r2SCAN predicts that hexagonal La7Ni5In6Ge3 (P-6, hexagonal) has an electrons per atom (filled shells, La 5d) of 2.2, a band centre from the Fermi level (filled shells, La 5d) of -2.13 eV, an electrons per atom (filled shells, La 4f) of 0.2, a band centre from the Fermi level (filled shells, La 4f) of -1.35 eV, an electrons per atom (filled shells, Ni 3d) of 8.9 and a band centre from the Fermi level (filled shells, Ni 3d) of -1.71 eV.

r2SCAN predicts that monoclinic Ag3SiCl2F6 (C2/m, monoclinic) has an electrons per atom (filled shells, Ag 4d) of 9.7, a band centre from the Fermi level (filled shells, Ag 4d) of -2.12 eV, an electrons per atom (filled shells, Si 3p) of 0.6, a band centre from the Fermi level (filled shells, Si 3p) of -6.09 eV, an electrons per atom (filled shells, Cl 3p) of 5.4 and a band centre from the Fermi level (filled shells, Cl 3p) of -2.92 eV.

r2SCAN gives monoclinic Tl2Pb2OsO6 (C2/m, monoclinic) an electrons per atom (filled shells, Tl 6s) of 1.7, a band centre from the Fermi level (filled shells, Tl 6s) of -4.91 eV, an electrons per atom (filled shells, Tl 6p) of 0.7, a band centre from the Fermi level (filled shells, Tl 6p) of -4.38 eV, an electrons per atom (filled shells, Pb 6s) of 1.7 and a band centre from the Fermi level (filled shells, Pb 6s) of -7.24 eV.

r2SCAN predicts that orthorhombic Sr2InGaS5 (Cmc2_1, orthorhombic) has an electrons per atom (filled shells, In 5s) of 0.9, a band centre from the valence band top (filled shells, In 5s) of -5.60 eV, an electrons per atom (filled shells, In 5p) of 1.6, an electrons per atom (filled shells, Ga 4s) of 1.0, a band centre from the valence band top (filled shells, Ga 4s) of -7.19 eV and an electrons per atom (filled shells, Ga 4p) of 1.7.

r2SCAN+U gives Rb2NpCl6 (Fm-3m) an electrons per atom (filled shells, Rb 4p) of 6.0, a band centre from the valence band top (filled shells, Rb 4p) of -9.35 eV, an electrons per atom (filled shells, Np 6d) of 2.2, an electrons per atom (filled shells, Np 5f) of 3.8, a band centre from the valence band top (filled shells, Np 5f) of -0.74 eV and an electrons per atom (filled shells, Cl 3p) of 5.4.

r2SCAN gives orthorhombic V11Cr (Cmmm, orthorhombic) an electrons per atom (filled shells, V 3d) of 4.0, a band centre from the Fermi level (filled shells, V 3d) of -1.40 eV, an electrons per atom (filled shells, Cr 3d) of 5.2 and a band centre from the Fermi level (filled shells, Cr 3d) of -1.69 eV.

r2SCAN gives tetragonal YCoPdGe2 (I-4m2, tetragonal) an electrons per atom (filled shells, Ge 4s) of 1.4, a band centre from the Fermi level (filled shells, Ge 4s) of -9.42 eV, an electrons per atom (filled shells, Ge 4p) of 3.1 and a band centre from the Fermi level (filled shells, Ge 4p) of -3.59 eV.

r2SCAN predicts that tetragonal La6Mg2CoN (I4/m, tetragonal) has an electrons per atom (filled shells, N 2p) of 3.9 and a band centre from the Fermi level (filled shells, N 2p) of -3.26 eV.

r2SCAN predicts that rhombohedral Sc2CoNi3 (R-3m, rhombohedral) has an electrons per atom (filled shells, Sc 3d) of 2.0, a band centre from the Fermi level (filled shells, Sc 3d) of -2.34 eV, an electrons per atom (filled shells, Co 3d) of 7.8, a band centre from the Fermi level (filled shells, Co 3d) of -2.23 eV, an electrons per atom (filled shells, Ni 3d) of 8.8 and a band centre from the Fermi level (filled shells, Ni 3d) of -2.26 eV.

r2SCAN gives TaV2WMo5 (Cmc21) an electrons per atom (filled shells, Mo 4d) of 5.2 and a band centre from the Fermi level (filled shells, Mo 4d) of -2.55 eV.

r2SCAN+U predicts that monoclinic Rb2LaCeO4 (P2/m, monoclinic) has an electrons per atom (filled shells, Rb 4p) of 5.9, a band centre from the valence band top (filled shells, Rb 4p) of -12.86 eV, an electrons per atom (filled shells, La 5d) of 1.2, a band centre from the valence band top (filled shells, La 5d) of -4.17 eV, an electrons per atom (filled shells, La 4f) of 0.2 and a band centre from the valence band top (filled shells, La 4f) of -3.35 eV.

r2SCAN predicts that monoclinic RaCl2·2H2O (P2_1/c, monoclinic) has an electrons per atom (filled shells, O 2p) of 5.1, a band centre from the valence band top (filled shells, O 2p) of -3.72 eV, an electrons per atom (filled shells, H 1s) of 0.4, a band centre from the valence band top (filled shells, H 1s) of -6.45 eV, an electrons per atom (filled shells, Cl 3p) of 5.7 and a band centre from the valence band top (filled shells, Cl 3p) of -0.58 eV.

r2SCAN gives tetragonal CrPt4CuGa2 (P4/mmm, tetragonal) an electrons per atom (filled shells, Cr 3d) of 4.9, a band centre from the Fermi level (filled shells, Cr 3d) of -2.01 eV, an electrons per atom (filled shells, Pt 5d) of 9.0, a band centre from the Fermi level (filled shells, Pt 5d) of -3.82 eV, an electrons per atom (filled shells, Cu 3d) of 9.7 and a band centre from the Fermi level (filled shells, Cu 3d) of -2.63 eV.

r2SCAN gives monoclinic La3Mg3Ni2 (C2/m, monoclinic) an electrons per atom (filled shells, La 5d) of 2.7, a band centre from the Fermi level (filled shells, La 5d) of -1.54 eV, an electrons per atom (filled shells, La 4f) of 0.2, a band centre from the Fermi level (filled shells, La 4f) of -1.26 eV, an electrons per atom (filled shells, Ni 3d) of 8.9 and a band centre from the Fermi level (filled shells, Ni 3d) of -1.89 eV.

r2SCAN predicts that SrIr4SnP2 (P4/mmm) has an electrons per atom (filled shells, P 3p) of 3.6 and a band centre from the Fermi level (filled shells, P 3p) of -5.16 eV.

r2SCAN predicts that cubic Co7Ru (Fm-3m, cubic) has an electrons per atom (filled shells, Co 3d) of 7.7, a band centre from the Fermi level (filled shells, Co 3d) of -2.84 eV, an electrons per atom (filled shells, Ru 4d) of 7.5 and a band centre from the Fermi level (filled shells, Ru 4d) of -3.08 eV.